DFT results

At the r2SCAN level, Os substituting for Ru in SrRu2O6 (P-31m) (1 in 6) (remark: doubtful: the cells may be in different spin or electronic states, so their differences needn't come from the stated change) shows a substitution energy of -2.5 eV. At the r2SCAN+D3(BJ) level, Sb substituting for Se in Pt5S8Se2 (P-3m1) (1 in 6) shows a substitution energy of 0.9 eV.